* Ga-jadeite (GaNaSi$_{2}$O$_{6}$), uniaxial strain ∥ [010]: +2.25%: PBE maximum distance from Ga to its first-shell neighbors 2.153 Å, mean ε$_{trans}$ -0.503 %
* AlGa$_{2}$As$_{2}$Sb in Imm2, orthorhombic: r2SCAN maximum distance from Ga to its first-shell neighbors 2.607 Å